Task: estimate the r2SCAN result for Co4Ni7Cu in P-3m1 (remark: the magnetic order is undecided).
Answer: max. atomic moment 2.00 Bohr magnetons, saturation magnetisation μ_0M_s 1.13 T, Fermi-level spin polarization magnitude 70 % and lowest energy among non-FM spin configurations, referenced to FM 1 meV per magnetic atom

Q: What does r2SCAN give for Sr5Cr5O14 in Cm?
A: The total magnetic moment per atom is 0.0 μB per atom.

Task: estimate the r2SCANh result for BeCdSi2As4 in I-4 (remark: without LO-TO splitting).
Answer: highest optical phonon frequency at Γ 477 cm-1

Task: estimate the r2SCAN result for the (010) surface of Ra2Ta2O7 in Cmcm.
Answer: ionisation energy 7.1 eV

Task: estimate the r2SCAN result for ordered Hg0.5Zn0.5O(01-12) in R-3m.
Answer: γ_surf 0.4 J/m^2

Task: estimate the r2SCAN+rVV10 result for CrV2Te4 in Cm.
Answer: computed band gap 0.0 eV

Q: What does r2SCAN+rVV10, for the best-conducting or the mean polarisation give for Ba2ZnIn3 in Cm (remark: above a zero of ε1 at 0.66 eV that is too damped to count)?
A: The lowest plasmon energy ħω_p (highest-conductivity or averaged polarization) is 10.34 eV.

Q: What does r2SCAN give for CdTi2O5(001) in Cmcm?
A: The γ_surf is 0.7 J/m^2.

Task: estimate the HSE06 result for AgCuCdSiTe4 in I-4.
Answer: computed band gap 1.4 eV

Q: What does r2SCAN give for Pd3C(11-26) in R-3c?
A: The γ_surf is 1.5 J/m^2.

Task: estimate the r2SCAN result for half-Heusler ZrRhBi(100) (remark: may be polar).
Answer: γ_surf 1.7 J/m^2

Task: estimate the r2SCAN result for orthorhombic calcium zirconium trioxide(121).
Answer: γ_surf 1.4 J/m^2